Computed values

- MoCu₃ (space group P4/mmm): BEEF-vdW DOS within ~0.2 eV of EF 0.514 states/eV per atom, Fermi velocity averaged over the Fermi surface 5.100 10⁵ m/s
- Sc₄Au₃Cd (space group R-3m), at a pressure of 3 GPa: GGA-PBEsol DOS within ~0.2 eV of EF 0.842 states/eV per atom
- PdCu₂Al₃ (space group P4/mmm): GGA-PBEsol DOS within ~0.2 eV of EF 0.234 states/eV per atom, ħω_p (directional average) 6.368 eV, ħω_p,ab 6.832 eV, ħω_p,c 5.320 eV, mean ρ0 × λ over crystal directions 11.64 10⁻¹⁶ Ω m², ρλ perpendicular to the c-axis 10.21 10⁻¹⁶ Ω m²
- ordered Pt₃Si₀.₅Ge₁.₅ (space group C2/m), +0.8% axial strain in the [100] direction: DFT-LDA DOS within ~0.2 eV of EF 0.382 states/eV per atom
- TaNiSi (space group F-43m), at 20 GPa: vdW-DF3-opt1 DOS within ~0.2 eV of EF 0.693 states/eV per atom, Fermi velocity averaged over the Fermi surface 4.020 10⁵ m/s
- NbRh₃ (space group Pm-3m), (111) plane strained biaxially by -1%: MS0 DOS within ~0.2 eV of EF 0.420 states/eV per atom, Fermi velocity averaged over the Fermi surface 5.992 10⁵ m/s, energy difference ΔE with respect to the unstrained lattice 6.287 meV per atom, mean in-plane normal stress in the tension-positive convention -6.808 GPa
- Fe₅Ga (space group C2/m), +0.8% axial strain in the [010] direction: r²SCAN DOS within ~0.2 eV of EF 0.488 states/eV per atom, spin polarization near the Fermi level -22.93 %, maximum spin magnetic moment on a single atom 2.731 μB, energy difference ΔE with respect to the unstrained lattice 0.596 meV per atom, applied uniaxial stress (σ > 0 for tension) 1.946 GPa
- Ta₄CN₃ (space group P2/m): BEEF-vdW DOS within ~0.2 eV of EF 0.308 states/eV per atom
- CrGa₂Se₄ (space group P-3m1), keeping the CrGa₂S₄ lattice: GGA-PBEsol DOS within ~0.2 eV of EF 0.440 states/eV per atom, spin polarization near the Fermi level 53.14 %, maximum spin magnetic moment on a single atom 3.591 μB
- Ni₂InSb (space group P-6m2): r²SCAN+rVV10 DOS within ~0.2 eV of EF 0.512 states/eV per atom, Fermi velocity averaged over the Fermi surface 6.619 10⁵ m/s
- TaNiSb (space group P6₃/mmc): vdW-DF3-opt2 (remark: doubtful) DOS within ~0.2 eV of EF 0.727 states/eV per atom
- WRu (space group Pm-3m): v2-sregTM DOS within ~0.2 eV of EF 1.351 states/eV per atom, Fermi velocity averaged over the Fermi surface 4.277 10⁵ m/s, spin polarization near the Fermi level 26.42 %, maximum spin magnetic moment on a single atom 0.599 μB
- Mn₂CoZn (space group P4mm), at a pressure of 2.5 GPa: r²SCAN DOS within ~0.2 eV of EF 0.803 states/eV per atom, Fermi velocity averaged over the Fermi surface 2.518 10⁵ m/s, spin polarization near the Fermi level -52.17 %, maximum spin magnetic moment on a single atom 3.869 μB
- ordered BaZn₀.₅Cd₀.₅ (space group Fm-3m): r²SCAN DOS within ~0.2 eV of EF 0.731 states/eV per atom, Fermi velocity averaged over the Fermi surface 5.042 10⁵ m/s
- Li₈Al (space group I4/mmm), keeping the Ag₈Al lattice: r²SCAN+rVV10 (remark: doubtful) DOS within ~0.2 eV of EF 0.350 states/eV per atom
- ZrS (space group P4/nmm), (110) plane strained biaxially by -1.6%: HSE DOS within ~0.2 eV of EF 0.516 states/eV per atom